Simulation summary

At the r2SCAN with HSE06 band edges level, Si vacancy in Bi12SiO20 (I23) (remark: further charges may be stable) shows a no. of unpaired electrons for defect charge +2 of 0.00, a no. of unpaired electrons for defect charge +1 of 1 and a no. of unpaired electrons for defect charge -4 of 0.00.
At the r2SCAN with HSE06 band edges level, Ba-site K (K_Ba) in Ga6Ba2O11 (Pnnm) (Wyckoff position 4g (0.03, 0.15, 0)) (remark: further charges may be stable) shows a no. of unpaired electrons for defect charge 0 of 1 and a no. of unpaired electrons for defect charge -1 of 0.00.
At the r2SCAN with HSE06 band edges level, Nb on Ti's site in Ag2Ti4O9 (C2/m) (site 4i at 0.39 0 0.14) (remark: further charges may be stable) shows a no. of unpaired electrons for defect charge +1 of 0.00 and a no. of unpaired electrons for defect charge 0 of 1.
At the r2SCAN+rVV10 with HSE06 band edges level, Sn on Sb's site in chalcostibite CuSbS2 (Pnma) shows a no. of unpaired electrons for defect charge 0 of 1 and a no. of unpaired electrons for defect charge -1 of 0.00.
According to r2SCAN with HSE06 band edges, Sr-site Cr (Cr_Sr) in cubic TiSrO3 (remark: further charges may be stable; The perfect crystal gains by a distortion that a defect or a carrier set off in another calculation, so it is probably unstable at 0 K, and these numbers are for the undistorted form) has a no. of unpaired electrons for defect charge +4 of 0.00, a no. of unpaired electrons for defect charge +3 of 1, a no. of unpaired electrons for defect charge +1 of 3 and a no. of unpaired electrons for defect charge 0 of 4.
At the r2SCAN with HSE06 band edges level, Ta vacancy in beta-TaON (P21/c) shows a no. of unpaired electrons for defect charge +3 of 0.00, a no. of unpaired electrons for defect charge +1 of 0.00, a no. of unpaired electrons for defect charge -4 of 1 and a no. of unpaired electrons for defect charge -5 of 0.00.
At the r2SCAN with HSE06 band edges level, Ga-site Mg (Mg_Ga) in Ga3O7P (R3m) (remark: further charges may be stable) shows a no. of unpaired electrons for defect charge 0 of 1 and a no. of unpaired electrons for defect charge -1 of 0.00.
According to r2SCAN with HSE06 band edges, a Ge vacancy (V_Ge) in Ge7Si25 (P1) (position 1a, x/a = 1.0, y/b = 0.99, z/c = 0.25) (remark: further charges may be stable) has a no. of unpaired electrons for defect charge 0 of 0.00, a no. of unpaired electrons for defect charge -1 of 1 and a no. of unpaired electrons for defect charge -2 of 0.00.